Calculated properties

## NbCo2CdP3 [Pm]
r2SCAN+rVV10 results
formation enthalpy: -0.57 eV/atom

## Ba4CoFeN4 [No. 11]
HSE results
density: 5.29 g/cc

## U2TiC2 [Pm]
r²SCAN results
maximum atomic magnetic moment μ_max: 1.03 μ_B
μ0M: 0.04 T
magnitude of the spin polarization at the Fermi level: 2 %

## Y3Sc2Al3O12 [Ia-3d]
r²SCAN results
magnetic moment per atom: 0.00 μ_B/atom

## Zn3Ge3N2 [No. 1]
the learned potential PET-MAD, at its own relaxed structure and not DFT's results
mean atomic volume of the MLFF-optimized structure: 15.35 Å³/atom
MLFF-predicted E_form after MLFF relaxation: -0.046 eV/atom
machine-learned force field energy above the hull of competing phases at MLFF-optimised geometries: 127 meV/atom

## SiTeI2 [No. 33]
HSE results
computed electronic band gap: 3.07 eV

## Sb2Se2S (0001) surface [No. 166]
r2SCAN+rVV10 results
surface energy per unit area: 0.16 J/m²

## Mn2Te3 [P-31c], (2-1-12) surface
r²SCAN results
surface energy per unit area: 0.28 J/m²

## HfSi2N4 [No. 62]
r²SCAN results
density: 6.36 g/cc
energy relative to competing phases: 133 meV/atom
crystal binding energy relative to isolated atoms: 6.33 eV/atom

## W20AlSi9 [No. 97]
r²SCAN results
density: 15.11 g/cc
crystal binding energy relative to isolated atoms: 6.94 eV/atom
total DOS at the Fermi energy: 0.483 per eV per atom

## BaMg2Sn [Cmcm]
r²SCAN results
average volume per atom: 30.9 Å³/atom

## Nb10V14GaSn7H2 (111) surface [No. 65]
GGA-PBEsol results
surface energy per unit area: 2.07 J/m²